Calculated properties

formula & method & remark & ΔE of reaction with adsorbates at infinite separation [eV] \\
\hline
surface step NH$_3$* + O* → NH$_2$* + OH* on the Si/Ti-terminated (0001) face of Ti$_5$Si$_3$ & optB88-vdW//rev-vdW-DF2 & not checked against measurements; the program warned about an electronic state; an adsorbed atom has sunk below the surface & 0.89 \\